Simulation summary

Q: What does DFT (PBE) give for the (001) surface of IrPt4 (I4/m) (5.9 Å film)?
A: The mean nearest-neighbor separation is 2.712 angstrom, the slab thickness d between the centres of the outermost atoms is 3.847 angstrom and the minimum atomic pair distance r_min is 2.689 angstrom.

Q: What does DFT (PBEsol) give for the tetragonal moly disilicide(001) surface (11.7 Å thick)?
A: The mean nearest-neighbor separation is 2.542 angstrom, the slab thickness d between the centres of the outermost atoms is 10.20 angstrom and the minimum atomic pair distance r_min is 2.495 angstrom.

Q: What does DFT (PBE) give for the (100) surface of SrBr2 (Pnma) (17.3 Å film)?
A: The mean nearest-neighbor separation is 3.107 angstrom, the slab thickness d between the centres of the outermost atoms is 14.63 angstrom and the minimum atomic pair distance r_min is 3.042 angstrom.

Task: estimate the DFT (PBE) result for the KSbS2(001) surface (C2/c) (11.9 Å thick).
Answer: mean nearest-neighbor separation 2.630 angstrom, slab thickness d between the centres of the outermost atoms 9.250 angstrom and minimum atomic pair distance r_min 2.368 angstrom

Q: What does DFT (PBE) give for the rock-salt hafnium(IV) carbide(001) surface (Fm-3m) (4.7 Å thick)?
A: The mean nearest-neighbor separation is 2.208 angstrom, the slab thickness d between the centres of the outermost atoms is 2.236 angstrom and the minimum atomic pair distance r_min is 2.208 angstrom.

Task: estimate the DFT (PBE) result for the (110) surface of zinc-blende BP (F-43m) (9.6 Å film).
Answer: mean nearest-neighbor separation 1.933 angstrom, slab thickness d between the centres of the outermost atoms 8.304 angstrom and minimum atomic pair distance r_min 1.894 angstrom

Q: What does r2SCAN meta-GGA give for the orthorhombic strontium zirconium trioxide(001) surface (Pnma) (5.8 Å thick)?
A: The mean nearest-neighbor separation is 2.089 angstrom, the slab thickness d between the centres of the outermost atoms is 4.750 angstrom and the minimum atomic pair distance r_min is 1.938 angstrom.

Q: What does DFT (PBE) give for the (11-20) facet of Cu2InScO4 (copper indium scandium oxide) (P-3m1) (8.3 Å thick)?
A: The mean nearest-neighbor separation is 1.906 angstrom, the slab thickness d between the centres of the outermost atoms is 6.762 angstrom and the minimum atomic pair distance r_min is 1.832 angstrom.

Task: estimate the DFT (PBEsol) result for the (100) facet of Na2CdSnTe4 (sodium cadmium tin telluride) (I-42m) (12.3 Å thick).
Answer: mean nearest-neighbor separation 2.926 angstrom, slab thickness d between the centres of the outermost atoms 11.45 angstrom and minimum atomic pair distance r_min 2.758 angstrom

Q: What does DFT (PBE) give for the (10-10) surface of CoNiTe4 (P-3m1) (13.3 Å film)?
A: The mean nearest-neighbor separation is 2.514 angstrom, the slab thickness d between the centres of the outermost atoms is 12.08 angstrom and the minimum atomic pair distance r_min is 2.440 angstrom.

Q: What does DFT (PBE) give for the (100) facet of titanium(IV) oxide(B) (5.9 Å thick)?
A: The mean nearest-neighbor separation is 1.855 angstrom, the slab thickness d between the centres of the outermost atoms is 4.112 angstrom and the minimum atomic pair distance r_min is 1.805 angstrom.

Task: estimate the DFT (PBE) result for the (11-20) facet of CoFe intermetallic (P-6m2) (3.7 Å thick) (remark: not the ground state).
Answer: mean nearest-neighbor separation 2.364 angstrom, slab thickness d between the centres of the outermost atoms 2.405 angstrom and minimum atomic pair distance r_min 2.283 angstrom

Q: What does r2SCAN meta-GGA give for an isolated sheet of Al3GaTeSeS2?
A: The mean nearest-neighbor separation is 2.414 angstrom, the thickness excluding van der Waals radii is 4.909 angstrom, the length of lattice vector a is 3.753 angstrom, the b-axis lattice constant is 6.479 angstrom, the mean bond length at the Ga site for 4-fold coordination is 2.543 angstrom and the mean bond length at the Al site for 4-fold coordination is 2.438 angstrom.

Q: What does DFT (PBE) give for the (100) surface of WMoC (I-4m2) (6.5 Å film)?
A: The mean nearest-neighbor separation is 2.079 angstrom, the slab thickness d between the centres of the outermost atoms is 4.615 angstrom and the minimum atomic pair distance r_min is 2.000 angstrom.

Q: What does DFT (PBE) give for the In2Te2S(010) surface (Cm) (8.5 Å thick)?
A: The mean nearest-neighbor separation is 2.613 angstrom, the slab thickness d between the centres of the outermost atoms is 8.549 angstrom and the minimum atomic pair distance r_min is 2.419 angstrom.

Q: What does DFT (PBE) give for the Ga5Sb4Bi(11-20) surface (R3m) (4.4 Å thick)?
A: The mean nearest-neighbor separation is 2.661 angstrom, the slab thickness d between the centres of the outermost atoms is 3.066 angstrom and the minimum atomic pair distance r_min is 2.646 angstrom.